Simulation summary

Compound & System & Theory & Remark & BE(Cl 2p3/2) + Φ(adsorbate-free surface) − BE(Cl 2p3/2, Cl bonded to H in HCl gas) [eV] \\
\hline
adsorbate-free Ir (111) facet & Cl atom (bonded to 3 Ir of the surface) of the adsorbed product of the step MoCl5 → MoCl4* + Cl*, coverage = 0.98/nm2 & RPBE ΔSCF on r²SCAN+rVV10 geometries & not checked against measurements; the product may have lower forms & -3.29 \\